CaMoO4 (space group P21/c) was studied in r2SCAN+D3(BJ)-ATM, where its formation energy equals -2.55 eV per atom. In the lab, CaMoO4 (I41/a) shows a formation enthalpy of -2.691 eV/atom (298 K).
rhombohedral ordered In₀.₂₅Ga₀.₇₅As₀.₅Sb₀.₅ (space group R3m, no. 160) was studied in optB86b-vdW (remark: doubtful: it includes the strain energy of another functional's geometry), where its formation energy equals -0.13 eV per atom.
Within rev-vdW-DF2, triclinic Hg₂SbI₂ (space group P1̄, no. 2) (remark: doubtful: it includes the strain energy of another functional's geometry) is found to have a formation energy of -0.36 eV per atom.
Within MACE-MPA-0 (machine-learned potential), cubic zirconium monogermanide (space group F4̄3m, no. 216) is found to have a formation energy of 0.23 eV per atom.
Within PET-MAD-S 1.6+D3(BJ) (machine-learned potential), triclinic Cu₂C₄N₂H₄IBr (space group P1, no. 1) is found to have a formation energy of -0.13 eV per atom.
Within HSE, tetragonal RuCaSrBaO₆ (space group I4̄, no. 82) is found to have a formation energy of -2.16 eV per atom.
cubic Ru₃FeCo₄ (space group Im3̄m, no. 229) was studied in SevenNet-l3i5 (machine-learned potential), where its formation energy equals 0.17 eV per atom.
Within optB88-vdW, hexagonal Ni₃Ta (space group P6₃/mmc, no. 194) is found to have a formation energy of -0.36 eV per atom.
monoclinic ZrLi₂RbKTe₄ (space group P2, no. 3) was studied in SG4, where its formation energy equals -0.92 eV per atom.
Within GGA-PBEsol, Ga3AlBi3N (space group Pmm2) is found to have a formation energy of -0.01 eV per atom.
rhombohedral Ta₅TiC₃ (space group R3, no. 146) was studied in SevenNet-0 (machine-learned potential), where its formation energy equals -0.66 eV per atom.
Within HSE, monoclinic ordered Zr₀.₂₅Ti₀.₇₅Si (space group Pm, no. 6) is found to have a formation energy of -0.86 eV per atom.
Within r²SCAN, α-aluminum arsenate is found to have a formation energy of -2.18 eV per atom. In the lab, it shows a formation enthalpy of -1431.1 kJ/mol (298.15 K).
Within HSE, trigonal ordered Sn₀.₁₂₅Ge₀.₆₂₅Si₀.₂₅ (space group P3m1, no. 156) (remark: doubtful: it includes the strain energy of another functional's geometry) is found to have a formation energy of 0.07 eV per atom.
Al4N2PSb (space group Pm) was studied in SevenNet-0 (machine-learned potential), where its formation energy equals -0.58 eV per atom.
Within r²SCAN, LiAgZnGeTe4 (space group I-4) is found to have a formation energy of -0.39 eV per atom.
Cs3O4F (space group I4/mmm) was studied in SevenNet-l3i5 (machine-learned potential), where its formation energy equals -1.31 eV per atom.
ReSn2S2Se4 (space group P3m1) was studied in GGA-PBEsol (remark: doubtful: it includes the strain energy of another functional's geometry), where its formation energy equals -0.17 eV per atom.
triclinic ordered Ta₀.₅Nb₀.₅W₅ (space group P1̄, no. 2) was studied in SevenNet-0 (machine-learned potential), where its formation energy equals -0.12 eV per atom.
Within DFT-LDA, HfPbO4 (space group I-4m2) (remark: doubtful: it includes the strain energy of another functional's geometry) is found to have a formation energy of -2.43 eV per atom.
Within SevenNet-0 (machine-learned potential), orthorhombic HgAuCsTe₂ (space group Cmme, no. 67) is found to have a formation energy of -0.52 eV per atom.
Within N12, hexagonal SnBaTe (space group P6̄m2, no. 187) is found to have a formation energy of -0.69 eV per atom.
Ga2Al3Bi5 (space group I-4m2) was studied in PET-OMat-S+D3(BJ) (machine-learned potential), where its formation energy equals 0.16 eV per atom.
Within BEEF-vdW, SrAu2Al3 (space group P6/mmm) is found to have a formation energy of -0.49 eV per atom.